Calculated properties

HSE06 predicts that the Si–Cu complex (Si_Hf–Cu_i) in baddeleyite-type HfO2 (charge +2, spin 1/2, about C1 symmetry, nucleus: Hf with 7 O at 2.04 to 2.26 Å, 3.97 Å from the atom with the most spin) (remark: hardly checked against measurements for such a metal; the isotropic part lacks core polarization) has a smallest-magnitude principal value of the ¹⁷⁷Hf hyperfine tensor of 1.92 MHz, a ¹⁷⁷Hf A-tensor eigenvalue of intermediate magnitude of 1.98 MHz and a ¹⁷⁷Hf principal hyperfine coupling constant (largest in magnitude) of 4.26 MHz.